{"formula": "tetragonal MgCu", "sg": "P4mm", "xc": "GGA-PBEsol", "remark": "doubtful", "average DOS within approximately ±0.2 eV of the Fermi level [states/eV per atom]": 0.330}